[r2SCAN+rVV10] amorphous hydrogenated silicon-rich nitride (SiN:H) with 13 atomic percent hydrogen (simulation cell Si52N56H16), reaction Si-Si + H2O → Si-OH + H-Si of one molecule with one Si-Si bond, one site selected for a low-lying transition state, d(Si–Si) = 2.6 Å, attacked Si with 2 N and 2 Si neighbors, leaving Si with 1 N and 3 Si, ∠ at the latter = 109°, 112° and 126° from this bond (remark: the glass is a bond-switching model): ΔZPE of the pre-reaction complex (vs. free molecule + bare glass) = 0.08 eV, ZPE of the transition state minus that of the free gas and the empty glass = -0.01 eV, zero-point contribution to the energy of reaction (referenced to the isolated molecule and pristine glass) = 0.06 eV
[r2SCAN+rVV10] amorphous Si40C44H60 (SiC:H, [H] = 42 at.%), reaction Si-C + HF → Si-F + H-C of one molecule with one Si-C bond, at one 1.9 Å bond chosen for a low-lying TS, where the attacked Si has 4 C neighbors and the leaving C has 4 Si, at 84°, 104° and 136° to the bond (remark: the glass is a bond-switching model): ΔZPE of the pre-reaction complex (vs. free molecule + bare glass) = 0.05 eV, ZPE of the transition state minus that of the free gas and the empty glass = -0.01 eV, zero-point contribution to the energy of reaction (referenced to the isolated molecule and pristine glass) = 0.13 eV
[r2SCAN+rVV10] amorphous organosilicate dielectric (SiCOH) averaging 0.67 methyl groups per silicon atom (simulated as Si27C18O45H54), reaction Si-O + HBr → Si-Br + H-O of one molecule with one Si-O bond, for one 1.63 Å Si–O bond selected for low transition-state energy, attacked Si coordinated by 3 O and 1 C, leaving O by 2 Si, Si–O–Si angle 140° (remark: the glass is a bond-switching model): ΔZPE of the pre-reaction complex (vs. free molecule + bare glass) = 0.04 eV, zero-point contribution to the energy of reaction (referenced to the isolated molecule and pristine glass) = 0.13 eV
[r2SCAN+rVV10] Si36F8O68 model of FSG (SiOF) containing 7 atom % F, reaction Si-F + HCl → Si-Cl + HF of one molecule with one Si-F bond, at one typical bond of length 1.58 Å, where the Si under attack is bound to F at 1.58 Å and three O at 1.60, 1.60 and 1.62 Å, and the departing F to 1 Si (remark: the glass is a bond-switching model): ΔZPE of the pre-reaction complex (vs. free molecule + bare glass) = 0.04 eV, ZPE of the transition state minus that of the free gas and the empty glass = 0.01 eV, ZPE-corrected minus uncorrected reaction energy (relative to the free gas and the empty glass, by-product released to the gas phase) = 0.03 eV
[r2SCAN+rVV10] borophosphosilicate glass with a 3:2:14 molar ratio of boron to phosphorus to silicon (model composition Si28B6P4O75), reaction P-O + HF → P-F + H-O of one molecule with one P-O bond, at one 1.56 Å bond of the attacked PO4 unit, selected for low transition-state energy, the leaving O bridging 1 P and 1 Si at an angle of 147° (remark: the glass is a bond-switching model): ΔZPE of the pre-reaction complex (vs. free molecule + bare glass) = 0.08 eV, zero-point contribution to the energy of reaction (referenced to the isolated molecule and pristine glass) = 0.10 eV
[r2SCAN+rVV10] organosilicate glass (SiCOH) with CH2 as a quarter of its bridges (modelled as Si32C16O48H32), reaction Si-O + HBr → Si-Br + H-O of one molecule with one Si-O bond, at one 1.62 Å bond picked as typical, with the attacked Si bonded to 4 O, and the leaving O to 2 Si at an angle of 144° to the bond (remark: the glass is a bond-switching model): ΔZPE of the pre-reaction complex (vs. free molecule + bare glass) = 0.05 eV
[r2SCAN+rVV10] hydrogenated amorphous SiCN with 39 atomic percent hydrogen (simulated as Si36N22C28H54), reaction Si-N + H2S → Si-SH + H-N of one molecule with one Si-N bond, for cleavage of one typical 1.81 Å bond between the Si under attack (bound to 1 H, 1 N, 2 C) and the departing N (bound to 3 Si, at 109° and 123° to that bond) (remark: the glass is a bond-switching model; includes a lasting rearrangement of the glass): ΔZPE of the pre-reaction complex (vs. free molecule + bare glass) = 0.04 eV, ZPE of the transition state minus that of the free gas and the empty glass = -0.01 eV, zero-point contribution to the energy of reaction (referenced to the isolated molecule and pristine glass) = 0.17 eV